Calculated properties

r2SCAN meta-GGA gives the nitrogen–fluorine complex (N$_\text{O}$–F$_\text{O}$) in rhombohedral AlLaO$_{3}$ (space group #167) (ground-state configuration in each charge state) (remark: rough, as the host's stress is far from linear; not checked against measurements) a defect relaxation volume in charge state +1 at E$_{F}$ = E$_{VBM}$ of 3.4 Å3 and a relaxation volume of the defect with charge +1, electron chemical potential at the CBM of 2.4 Å3.
HSE06 hybrid DFT gives the nitrogen–aluminum complex (N$_\text{O}$–Al$_\text{Ge}$) in argutite (GeO$_{2}$) (ground-state configuration in each charge state) (remark: depends on the cell's size; not checked against measurements) a defect relaxation volume in charge state +4 at E$_{F}$ = E$_{VBM}$ of 16.4 Å3, a relaxation volume of the defect with charge +4, electron chemical potential at the CBM of 50.2 Å3, a biaxial strain coefficient of the formation energy ((001) plane, tensile strain positive) in charge state +4, Fermi energy at the valence-band maximum of -399 meV/%, a strain sensitivity of the defect formation energy under [100] uniaxial tensile stress, signed minimum over orientations (q = +4, Fermi level at VBM) of -171 meV/% and an upper limit over orientations of the formation energy vs. tensile strain slope, uniaxial stress along [100], charge +4, Fermi energy at the valence band edge of -48 meV/%.
DD-r2SCAN gives the silicon–fluorine complex (Si$_\text{Y}$–F$_\text{O}$) in cubic Y$_{2}$O$_{3}$ (space group #206) (ground-state configuration in each charge state) (remark: not checked against measurements) a defect relaxation volume in charge state +2 at E$_{F}$ = E$_{VBM}$ of -11.7 Å3, a relaxation volume of the defect with charge +2, electron chemical potential at the CBM of -2.3 Å3, a min. slope of formation energy vs. (001) biaxial tensile strain across orientational variants of the defect, q = +2, E$_{F}$ = VBM of 82 meV/%, a max. slope of formation energy vs. (001) biaxial tensile strain across orientational variants of the defect, q = +2, E$_{F}$ = VBM of 131 meV/%, a strain sensitivity of the defect formation energy under [110] uniaxial tensile stress, signed minimum over orientations (q = +2, Fermi level at VBM) of 19 meV/% and an upper limit over orientations of the formation energy vs. tensile strain slope, uniaxial stress along [110], charge +2, Fermi energy at the valence band edge of 69 meV/%.
HSE06 hybrid DFT gives the vacancy–niobium complex (V$_\text{O}$–Nb$_\text{Hf}$) in monoclinic HfO$_{2}$ (ground-state configuration in each charge state) (remark: not checked against measurements) a defect relaxation volume in charge state +1 at E$_{F}$ = E$_{VBM}$ of -3.9 Å3, a relaxation volume of the defect with charge +1, electron chemical potential at the CBM of -3.9 Å3, a biaxial strain coefficient of the formation energy ((001) plane, tensile strain positive) in charge state +1, Fermi energy at the valence-band maximum of 108 meV/% and a rate of change of formation energy with axial tensile strain, stress applied along [100] only, charge +1, electron chemical potential at the valence band maximum of 56 meV/%.
HSE06 hybrid DFT predicts that the carbon–gold complex (C$_\text{i}$–Au$_\text{Si}$) in Si (ground-state configuration in each charge state) (remark: the spin is unsure) has a relaxation volume in charge state 0 of 7.0 Å3, a biaxial strain coefficient of the defect formation energy ((001) plane, tensile positive), lowest value over all orientations, charge state 0 of -132 meV/%, a (dE_f/dε_∥)_max over orientations, (001) biaxial strain, tension positive, q = 0 of 103 meV/%, a dE_f/dε for uniaxial stress ∥ [110] (ε > 0 in tension, q = 0, min. over orientations) of -108 meV/% and a strain sensitivity of the defect formation energy under [110] uniaxial tensile stress, signed maximum over orientations (q = 0) of 97 meV/%.
RPBE gives P$_\text{i}$ diffusion in Ni (space group #225) (ferromagnetic phase, highest saddle-point configuration of the 3D diffusion pathway, 6 Ni in the first shell of P) (remark: rough, from a coarse k-mesh) a defect relaxation volume of 19.6 Å3.
HSEsol predicts that the beryllium–vacancy pair (V$_\text{C}$–Be$_\text{C}$) in C (space group #227) (ground-state configuration in each charge state) has a defect relaxation volume in charge state -1 at E$_{F}$ = E$_{VBM}$ of 0.6 Å3, a relaxation volume of the defect with charge -1, electron chemical potential at the CBM of -0.2 Å3, a min. slope of formation energy vs. (001) biaxial tensile strain across orientational variants of the defect, q = -1, E$_{F}$ = VBM of -44 meV/%, a max. slope of formation energy vs. (001) biaxial tensile strain across orientational variants of the defect, q = -1, E$_{F}$ = VBM of -8 meV/%, a strain sensitivity of the defect formation energy under [110] uniaxial tensile stress, signed minimum over orientations (q = -1, Fermi level at VBM) of -136 meV/% and an upper limit over orientations of the formation energy vs. tensile strain slope, uniaxial stress along [110], charge -1, Fermi energy at the valence band edge of 92 meV/%.
DD-r2SCAN predicts that a niobium-for-gallium substitution in GaN (ground-state configuration in each charge state) (remark: not checked against measurements) has a relaxation volume in charge state 0 of 7.0 Å3, a slope of the defect formation energy versus biaxial strain in the (001) plane (tensile positive) for charge state 0 of -196 meV/% and a strain derivative of the defect formation energy under uniaxial tension along [100], charge state 0 of -66 meV/%.
DD-r2SCAN predicts that the tin–vacancy pair (V$_\text{Ge}$–Sn$_\text{Ge}$) in Ge (ground-state configuration in each charge state) has a defect relaxation volume in charge state -1 at E$_{F}$ = E$_{VBM}$ of -14.9 Å3, a relaxation volume of the defect with charge -1, electron chemical potential at the CBM of -22.7 Å3, a min. slope of formation energy vs. (001) biaxial tensile strain across orientational variants of the defect, q = -1, E$_{F}$ = VBM of 79 meV/%, a max. slope of formation energy vs. (001) biaxial tensile strain across orientational variants of the defect, q = -1, E$_{F}$ = VBM of 111 meV/%, a strain sensitivity of the defect formation energy under [110] uniaxial tensile stress, signed minimum over orientations (q = -1, Fermi level at VBM) of -34 meV/% and an upper limit over orientations of the formation energy vs. tensile strain slope, uniaxial stress along [110], charge -1, Fermi energy at the valence band edge of 112 meV/%.
DD-r2SCAN gives the yttrium–germanium complex (Y$_\text{La}$–Ge$_\text{La}$) in A-La$_{2}$O$_{3}$ (ground-state configuration in each charge state) (remark: not checked against measurements) a defect relaxation volume in charge state +1 at E$_{F}$ = E$_{VBM}$ of -6.2 Å3, a relaxation volume of the defect with charge +1, electron chemical potential at the CBM of -5.7 Å3, a biaxial strain coefficient of the formation energy ((001) plane, tensile strain positive) in charge state +1, Fermi energy at the valence-band maximum of 353 meV/% and a rate of change of formation energy with axial tensile strain, stress applied along [100] only, charge +1, electron chemical potential at the valence band maximum of 68 meV/%.
r2SCAN meta-GGA predicts that the nitrogen–nitrogen complex (N$_\text{O}$–N$_\text{O}$) in sinoite (Si$_{2}$N$_{2}$O) (ground-state configuration in each charge state) (remark: not checked against measurements) has a defect relaxation volume in charge state +1 at E$_{F}$ = E$_{VBM}$ of 9.0 Å3 and a relaxation volume of the defect with charge +1, electron chemical potential at the CBM of 19.6 Å3.
DD-r2SCAN gives the scandium–fluorine complex (Sc$_\text{Si}$–F$_\text{C}$) in 4H-SiC (space group #186) (ground-state configuration in each charge state) (remark: not checked against measurements) a relaxation volume in charge state 0 of 12.6 Å3, a slope of the defect formation energy versus biaxial strain in the (001) plane (tensile positive) for charge state 0 of -110 meV/%, a dE_f/dε for uniaxial stress ∥ [100] (ε > 0 in tension, q = 0, min. over orientations) of -79 meV/% and a strain sensitivity of the defect formation energy under [100] uniaxial tensile stress, signed maximum over orientations (q = 0) of 27 meV/%.
r2SCAN meta-GGA predicts that the zirconium–yttrium complex (Zr$_\text{Al}$–Y$_\text{Al}$) in AlN (ground-state configuration in each charge state) (remark: not checked against measurements) has a defect relaxation volume in charge state +1 at E$_{F}$ = E$_{VBM}$ of 21.2 Å3, a relaxation volume of the defect with charge +1, electron chemical potential at the CBM of 27.9 Å3, a biaxial strain coefficient of the formation energy ((001) plane, tensile strain positive) in charge state +1, Fermi energy at the valence-band maximum of -431 meV/%, a strain sensitivity of the defect formation energy under [100] uniaxial tensile stress, signed minimum over orientations (q = +1, Fermi level at VBM) of -156 meV/% and an upper limit over orientations of the formation energy vs. tensile strain slope, uniaxial stress along [100], charge +1, Fermi energy at the valence band edge of -153 meV/%.
DD-r2SCAN gives Hf on Si's site next to interstitial O in β-Si3N4 (space group P63/m) (in its lowest form at each charge) (remark: not checked against measurements) a defect relaxation volume in charge state -2 at E$_{F}$ = E$_{VBM}$ of 14.7 Å3, a relaxation volume of the defect with charge -2, electron chemical potential at the CBM of 10.2 Å3, a biaxial strain coefficient of the formation energy ((001) plane, tensile strain positive) in charge state -2, Fermi energy at the valence-band maximum of -360 meV/%, a strain sensitivity of the defect formation energy under [100] uniaxial tensile stress, signed minimum over orientations (q = -2, Fermi level at VBM) of -230 meV/% and an upper limit over orientations of the formation energy vs. tensile strain slope, uniaxial stress along [100], charge -2, Fermi energy at the valence band edge of 12 meV/%.
r2SCAN meta-GGA predicts that the hydrogen–yttrium complex (H$_\text{i}$–Y$_\text{Zr}$) in monoclinic ZrO$_{2}$ (ground-state configuration in each charge state) (remark: the pair may not be bound; not checked against measurements) has a defect relaxation volume in charge state -2 at E$_{F}$ = E$_{VBM}$ of 15.5 Å3, a relaxation volume of the defect with charge -2, electron chemical potential at the CBM of 15.3 Å3, a biaxial strain coefficient of the formation energy ((001) plane, tensile strain positive) in charge state -2, Fermi energy at the valence-band maximum of -175 meV/% and a rate of change of formation energy with axial tensile strain, stress applied along [100] only, charge -2, electron chemical potential at the valence band maximum of -172 meV/%.
DD-r2SCAN gives the nitrogen–fluorine complex (N$_\text{O}$–F$_\text{O}$) in cubic Sc$_{2}$O$_{3}$ (space group #206) (ground-state configuration in each charge state) (remark: not checked against measurements) a defect relaxation volume in charge state +1 at E$_{F}$ = E$_{VBM}$ of 3.5 Å3 and a relaxation volume of the defect with charge +1, electron chemical potential at the CBM of 4.8 Å3.
HSE06 hybrid DFT predicts that interstitial Ir in α-Al2O3 (space group R-3c) (in its lowest form at each charge) (remark: not checked against measurements) has a defect relaxation volume in charge state +1 at E$_{F}$ = E$_{VBM}$ of 20.1 Å3, a relaxation volume of the defect with charge +1, electron chemical potential at the CBM of 28.3 Å3, a biaxial strain coefficient of the formation energy ((001) plane, tensile strain positive) in charge state +1, Fermi energy at the valence-band maximum of -349 meV/%, a strain sensitivity of the defect formation energy under [100] uniaxial tensile stress, signed minimum over orientations (q = +1, Fermi level at VBM) of -162 meV/% and an upper limit over orientations of the formation energy vs. tensile strain slope, uniaxial stress along [100], charge +1, Fermi energy at the valence band edge of -97 meV/%.
DD-r2SCAN gives the vacancy–fluorine complex (V$_\text{Si}$–F$_\text{O}$) in zircon (ZrSiO$_{4}$) (ground-state configuration in each charge state) (remark: not checked against measurements) a defect relaxation volume in charge state -3 at E$_{F}$ = E$_{VBM}$ of 9.5 Å3, a relaxation volume of the defect with charge -3, electron chemical potential at the CBM of -3.4 Å3, a biaxial strain coefficient of the formation energy ((001) plane, tensile strain positive) in charge state -3, Fermi energy at the valence-band maximum of -111 meV/%, a strain sensitivity of the defect formation energy under [100] uniaxial tensile stress, signed minimum over orientations (q = -3, Fermi level at VBM) of -67 meV/% and an upper limit over orientations of the formation energy vs. tensile strain slope, uniaxial stress along [100], charge -3, Fermi energy at the valence band edge of -38 meV/%.
HSE06 hybrid DFT predicts that the vacancy–titanium complex (V$_\text{O}$–Ti$_\text{Hf}$) in HfSiO$_{4}$ (space group #141) (ground-state configuration in each charge state) (remark: not checked against measurements) has a defect relaxation volume in charge state +2 at E$_{F}$ = E$_{VBM}$ of -3.2 Å3, a relaxation volume of the defect with charge +2, electron chemical potential at the CBM of 4.7 Å3, a biaxial strain coefficient of the formation energy ((001) plane, tensile strain positive) in charge state +2, Fermi energy at the valence-band maximum of 52 meV/%, a strain sensitivity of the defect formation energy under [100] uniaxial tensile stress, signed minimum over orientations (q = +2, Fermi level at VBM) of -84 meV/% and an upper limit over orientations of the formation energy vs. tensile strain slope, uniaxial stress along [100], charge +2, Fermi energy at the valence band edge of 134 meV/%.
DFT (PBEsol) gives the rhenium–vacancy pair (V$_\text{Ta}$–Re$_\text{Ta}$) in bcc Ta (at the lowest point of the migration energy curve) (remark: this method missed its lab check) a defect relaxation volume of -11.7 Å3.
r2SCAN meta-GGA predicts that the nitrogen–germanium complex (N$_\text{O}$–Ge$_\text{Ga}$) in beta-Ga$_{2}$O$_{3}$ (ground-state configuration in each charge state) (remark: not checked against measurements) has a relaxation volume in charge state 0 of 1.1 Å3, a slope of the defect formation energy versus biaxial strain in the (001) plane (tensile positive) for charge state 0 of -27 meV/% and a strain derivative of the defect formation energy under uniaxial tension along [100], charge state 0 of -25 meV/%.
DFT (PBEsol) predicts that the vacancy–palladium complex (V$_\text{Ta}$–Pd$_\text{Ta}$) in θ-TaN (space group #187) (at the lowest point of the migration energy curve) (remark: a rival form or path lies close; not checked against measurements) has a defect relaxation volume of -2.6 Å3.
r2SCAN meta-GGA predicts that the hydrogen–tellurium complex (H$_\text{i}$–Te$_\text{As}$) in AlAs (ground-state configuration in each charge state) (remark: not checked against measurements) has a relaxation volume in charge state 0 of 12.4 Å3, a slope of the defect formation energy versus biaxial strain in the (001) plane (tensile positive) for charge state 0 of -62 meV/% and a strain derivative of the defect formation energy under uniaxial tension along [110], charge state 0 of -30 meV/%.
r2SCAN meta-GGA predicts that argon in an interstitial position in AlTiN$_{2}$ (space group #141) (Ar replaces N and the displaced N goes off-lattice (lowest-energy site), neighbours 3 Al/5 N/3 Ti) (remark: rough, from a coarse k-mesh) has a defect relaxation volume of 23.2 Å3.
r2SCAN meta-GGA predicts that S bound to the Ti vacancy in Ti$_{5}$Si$_{3}$ (space group #193) (energetically preferred Ti site, 5 Ti in the coordination shell of S) (remark: rough, from a coarse k-mesh) has a defect relaxation volume of 7.5 Å3.
r2SCAN meta-GGA predicts that F$_\text{i}$ diffusion in NbN (space group #187) (top of the minimum-energy path for diffusion along [001], 3 N and 6 Nb in the coordination shell of F) (remark: rough, from a coarse k-mesh) has a defect relaxation volume of 8.6 Å3.
DD-r2SCAN gives the vacancy–chlorine complex (V$_\text{S}$–Cl$_\text{S}$) in sphalerite (ZnS) (ground-state configuration in each charge state) (remark: the pair may not be bound; not checked against measurements) a defect relaxation volume in charge state +3 at E$_{F}$ = E$_{VBM}$ of 32.7 Å3, a relaxation volume of the defect with charge +3, electron chemical potential at the CBM of 62.4 Å3, a min. slope of formation energy vs. (001) biaxial tensile strain across orientational variants of the defect, q = +3, E$_{F}$ = VBM of -134 meV/%, a max. slope of formation energy vs. (001) biaxial tensile strain across orientational variants of the defect, q = +3, E$_{F}$ = VBM of -129 meV/%, a strain sensitivity of the defect formation energy under [110] uniaxial tensile stress, signed minimum over orientations (q = +3, Fermi level at VBM) of -69 meV/% and an upper limit over orientations of the formation energy vs. tensile strain slope, uniaxial stress along [110], charge +3, Fermi energy at the valence band edge of -64 meV/%.